Compound & Space group & Case & Functional & Remark & Result \\
\hline
AlN & - & arsenic-on-nitrogen substitution, charge +1, spin 1/2, about C3v symmetry, nucleus: N with 4 Al at 1.88 to 1.91 Å, 3.19 Å from the atom with the most spin, mean of 3 alike & PBEsol on HSE06 geometries & - & ¹⁴N isotropic hyperfine coupling constant 3.74 MHz; axial part b of the ¹⁴N hyperfine interaction (A∥ = a$_{iso}$ + 2b) 2.42 MHz; ¹⁴N quadrupole coupling constant e²qQ/h 0.25 MHz; Voronoi spin population of the atom 0.047 electrons \\
wurtzite GaN & P63mc & B on Ga's site next to a vacancy of Ga, charge 0, spin 3/2, about C1 symmetry, nucleus: N with 1 B at 1.60 Å and 2 Ga at 1.99 to 2.00 Å, with the most spin & hybrid DFT (HSE06) & - & ¹⁴N isotropic hyperfine coupling constant 12.0 MHz; axial part b of the ¹⁴N hyperfine interaction (A∥ = a$_{iso}$ + 2b) 12.9 MHz; ¹⁴N quadrupole coupling constant e²qQ/h 3.68 MHz; asymmetry parameter of the electric-field-gradient (EFG) tensor 0.33; Voronoi spin population of the atom 0.834 electrons; site-projected net spin of s character (PAW sphere) 0.023 electrons \\
β-Si$_{3}$N$_{4}$ & - & interstitial platinum, charge -1, spin 1/2, about C3h symmetry, nucleus: N with 3 Si at 1.73 to 1.74 Å, 5.42 Å from the atom with the most spin, mean of 6 alike & hybrid DFT (HSE06) & this charge is never the stable one & ¹⁴N isotropic hyperfine coupling constant 0.96 MHz; axial part b of the ¹⁴N hyperfine interaction (A∥ = a$_{iso}$ + 2b) 0.11 MHz; ¹⁴N quadrupole coupling constant e²qQ/h -2.41 MHz; asymmetry parameter of the electric-field-gradient (EFG) tensor 0.08; Voronoi spin population of the atom 0.002 electrons; atomic p spin population ρ$_{p}$ (PAW sphere) 0.001 electrons \\
Si2N2O & Cmc21 & C on N's site next to a vacancy of N, charge -1, spin 1/2, about C1 symmetry, nucleus: N with 3 Si at 1.70 to 1.75 Å, 1.75 Å from the atom with the most spin & PBEsol on HSE06 geometries & - & ¹⁴N isotropic hyperfine coupling constant 24.6 MHz; axial part b of the ¹⁴N hyperfine interaction (A∥ = a$_{iso}$ + 2b) 2.23 MHz; ¹⁴N quadrupole coupling constant e²qQ/h -2.10 MHz; Voronoi spin population of the atom 0.051 electrons \\